First-principles data

## intermetallic LiZnIn in Pmma
r2SCAN, from the optical spectrum results
intraband plasma frequency: 5.35 eV

## calcium nickel arsenide (CaNiAs) in P6_3/mmc
r2SCAN, from the optical spectrum results
intraband plasma frequency: 4.53 eV

## intermetallic RePt6Cu2 in P-3m1, wavelength: 633, thickness: 10
PBEsol, from the optical spectrum results
intraband plasma frequency: 6.43 eV

## intermetallic CaZn in Pm-3m, wavelength: 633, thickness: 10
r2SCAN, from the optical spectrum results
intraband plasma frequency: 6.39 eV

## calcium iridium nitride (CaIrN) in P4_2/mmc
r2SCAN+rVV10, from the optical spectrum results
intraband plasma frequency: 5.87 eV

## intermetallic BaPtSn3 in I4mm
r2SCAN, from the optical spectrum results
intraband plasma frequency: 4.24 eV

## rhodium iridium oxide (RhIrO4) in Pmn2_1
r2SCAN, from the optical spectrum results
intraband plasma frequency: 3.11 eV

## barium zinc antimonide (BaZnSb2) in P4/nmm
r2SCAN+rVV10, from the optical spectrum results
intraband plasma frequency: 4.25 eV

## intermetallic CsRbAu in Cmcm
r2SCAN, from the optical spectrum results
intraband plasma frequency: 1.81 eV

## Mo3SiP2 in P-62m, wavelength: 633, thickness: 10
r2SCAN, from the optical spectrum results
intraband plasma frequency: 4.52 eV

## intermetallic NaLiSn in P6_3/mmc
r2SCAN+rVV10, from the optical spectrum results
intraband plasma frequency: 5.99 eV

## Lu2NiPd in P4/mmm, wavelength: 633, thickness: 10
r2SCAN, from the optical spectrum results
intraband plasma frequency: 6.39 eV